DFT results

According to LDA, Te substituting for P in AsP (R-3m) (1 in 26) (remark: doubtful: it includes the strain energy of another functional's geometry) has a ΔE<sub>sub</sub> of 1.19 eV.

At the PET-OMAD-S (machine-learned potential) level, InAl2P2Sb (I-4m2) shows an average volume per atom of 24.7 Å³/atom.

At the r2SCAN level, the (10-11) face of Ru<sub>4</sub>Rh (P-3m1, trigonal) (9.3 Å slab) shows an average distance from each atom to its closest neighbor of 2.581 Å, a slab thickness between the outermost nuclei of 8.694 Å and a minimum nearest-neighbour distance of 2.506 Å.

At the r²SCAN+rVV10 level, the (110) face of VCrMnGe (F-43m, cubic) (6.1 Å slab) (remark: doubtful) shows a density of states within about 0.2 eV of the Fermi energy of 0.561 states/eV per atom, a spin polarisation in the vicinity of the Fermi level of -39.26 % and a maximum site-projected spin moment of 3.250 μB.

At the PET-OMat-S (machine-learned potential) level, YAuBi2 (P4/nmm) shows a Voigt–Reuss–Hill shear modulus of 15.56 GPa, a Hill Young's modulus E<sub>H</sub> of 43.01 GPa, an elastic stiffness c11 of 81.63 GPa, an elastic stiffness c12 of 46.11 GPa, an elastic stiffness c13 of 53.90 GPa and an elastic stiffness c33 of 78.35 GPa.

At the PET-OMat-S (machine-learned potential) level, ordered MgHf<sub>0.5</sub>Zr<sub>0.5</sub>Ni<sub>2</sub> (Cmmm, orthorhombic) shows an average volume per atom of 15.2 Å³/atom.

According to r2SCAN, a vanadium-for-Sn substitution in a sheet of HfSnPtSe<sub>6</sub> (1 in every 4 substituted) has a lattice parameter a of 6.432 Å, a vertical distance between the top and bottom atoms of 3.077 Å, a ⟨d⟩ from the doped site to its 6 NNs of 2.538 Å and an areal strain based on area per atom of -2.036 %.

At the PBEsol level, an Ir-for-Pd substitution (Ir<sub>Pd</sub>) in ErPdSb (F-43m, cubic) (1 in every 8 substituted) (remark: doubtful) shows a density of states within about 0.4 eV of the Fermi energy of 1.905 states/eV per atom.

According to r²SCAN0, ordered Cd<sub>0.8</sub>Hg<sub>0.2</sub>S<sub>0.6</sub>Se<sub>0.4</sub> (Cm, monoclinic) has a calculated widest DOS gap near the Fermi level E<sub>F</sub> of 2.160 eV and a calculated gap between the highest occupied and lowest unoccupied levels of 2.160 eV.

At the HSE06 level, the (100) face of anti-K2NiF4-type K<sub>4</sub>OBr<sub>2</sub> (7.7 Å slab) shows an ionization potential (IP) of 3.38 eV.

At the MS1 level, neutral antisite Zr on the vanadium sublattice (Zr<sub>V</sub>) in Zr<sub>2</sub>VNi<sub>3</sub> (R-3m, rhombohedral) (24-atom supercell, elemental reference states) (remark: doubtful: it includes the strain energy of another functional's geometry) shows a formation enthalpy of 0.47 eV.

At the r2SCAN level, TlCoF<sub>6</sub> (R-3, rhombohedral) (remark: doubtful: the run may have ended in a false, metastable or unconverged electronic or spin state) shows a density of states within about 0.4 eV of the Fermi energy of 0.337 states/eV per atom, a spin polarisation in the vicinity of the Fermi level of -99.85 % and a maximum site-projected spin moment of 3.192 μB.

According to MACE-MPA-0 (machine-learned potential), the (100) face of LaY<sub>2</sub>In (I-4m2, tetragonal) (9.5 Å slab) has a surface energy per unit area of 0.86 J m⁻².

At the PBEsol level, BaSrPt<sub>2</sub>Al<sub>3</sub> (Cm, monoclinic) shows a density of states within about 0.4 eV of the Fermi energy of 0.489 states/eV per atom, a Voigt–Reuss–Hill shear modulus of 34.56 GPa, a Hill Young's modulus E<sub>H</sub> of 89.18 GPa, a maximum zone-centre vibrational frequency of the computational cell of 324.9 1/cm, a ΔE<sub>mix</sub> vs. C2/m Sr<sub>2</sub>Pt<sub>2</sub>Al<sub>3</sub> and C2/m Ba<sub>2</sub>Pt<sub>2</sub>Al<sub>3</sub> of 11.46 meV/atom and an isotropic Poisson ratio (VRH) of 0.290.

At the WC level, a (110) film of InSb (ca. 8 Å thick) shows a workfunction of 4.67 eV.

According to SevenNet-l3i5 (machine-learned potential), Bi substituting for Sb in B5P2AsSb2 (C2) (1 in 8) has a ΔE<sub>sub</sub> of 1.13 eV.

According to r²SCAN+SOC, the (100) face of CsRbPdSe<sub>2</sub> (Imm2, orthorhombic) (15.3 Å slab) (remark: doubtful: it includes the strain energy of another functional's geometry) has a surface energy per unit area of 0.65 J m⁻².

At the HISS level, the (110) surface of SrScAgSSe2 (Cmcm) (3.8 Å film) shows a calculated band gap of 2.29 eV.

At the MACE-MPA-0+D3(BJ) (machine-learned potential) level, ordered W<sub>0.6</sub>Mo<sub>0.4</sub>SSe (Cm, monoclinic) shows a Voigt–Reuss–Hill shear modulus of 43.04 GPa, a Hill Young's modulus E<sub>H</sub> of 106.0 GPa and an isotropic Poisson ratio (VRH) of 0.231.

According to r2SCAN, the (110) surface of MgAl2GeO6 (C2/c) (12.5 Å film) has an ionization potential (IP) of 6.70 eV.

At the r²SCAN+rVV10 level, the (100) surface of YCoGe2 (Cmcm) (10.2 Å film) shows a workfunction of 4.27 eV.

According to PET-OMAD-S+D3(BJ) (machine-learned potential), the (010) face of Rb<sub>5</sub>H<sub>3</sub>Cl<sub>2</sub> (C2/m, monoclinic) (6.5 Å slab) (remark: doubtful: the cells may differ in a second way, such as a distortion that only some of them made, so their differences needn't come from the stated change) has a surface energy per unit area of 0.37 J m⁻².

At the vdW-DF-cx level, an In-for-Ga substitution (In<sub>Ga</sub>) in LaAuGa<sub>2</sub> (R-3m, rhombohedral) (1 in every 16 substituted) shows a density of states within about 0.4 eV of the Fermi energy of 0.481 states/eV per atom.

At the r2SCAN level, a neutral Ti vacancy in Ti2HgBr4 (C2/m) (28-atom cell, from the pure elements) (remark: doubtful: it includes the strain energy of another functional's geometry) shows a formation enthalpy of 1.41 eV.

At the r²SCAN+D3(BJ) level, a sheet of ZrBrCl (R3m, rhombohedral) (number of layers: 2) shows a calculated lowest direct band-gap energy E<sub>dir</sub> of 1.371 eV.

At the PBEsol level, Cd substituting for Zn in Ag2ZnSnTe4 (I-42m) (1 in 4) shows a ΔE<sub>sub</sub> of 0.00 eV.

At the LDA level, a Bi-for-Ge substitution (Bi<sub>Ge</sub>) in ZnGeO<sub>3</sub> (Pnma, orthorhombic) (1 in every 8 substituted) (remark: doubtful: the moment doesn't fit the electron count, so bands are partly filled on this k-mesh) shows a total spin moment m<sub>s</sub> of the cell of 0.825 μB and a maximum site-projected spin moment of 0.151 μB.

At the r2SCAN level, the (11-20) face of ordered Mg<sub>0.25</sub>Zn<sub>0.75</sub>S<sub>0.25</sub>Se<sub>0.75</sub> (P3m1, trigonal) (7.9 Å slab) shows an electron affinity of 3.33 eV.

According to PBEsol+DMFT, TiMnO<sub>4</sub> (P2<sub>1</sub>/c, monoclinic) has a largest local d moment surviving at long times in the paramagnet of 2.929 μB and an instantaneous d-shell moment (maximum over sites) of 3.135 μB.

According to r2SCAN, a Cu-for-Rh substitution (Cu<sub>Rh</sub>) in TiRh<sub>3</sub> (Pm-3m, cubic) (16.7% Cu substitution) has a ⟨d⟩ from the doped site to its 12 NNs of 2.689 Å and an atomic volume change ΔΩ/Ω<sub>0</sub> of -1.522 %.

At the r²SCAN+D3(BJ) level, Hf<sub>2</sub>TiS<sub>4</sub>Se<sub>2</sub> (C2/m, monoclinic) shows an electron effective mass m* of 0.53 m₀.

According to PBEsol, the (110) surface of Sc5Pd4Zn (P4/mmm) (6.9 Å film) has a density of states within about 0.2 eV of the Fermi energy of 0.815 states/eV per atom.